When Sc2InAl3N6 [P31m] is calculated with optB88-vdW, the energy of mixing from InAlN2 and ScAlN2 in the P3m1 structure is 0.829 meV/atom.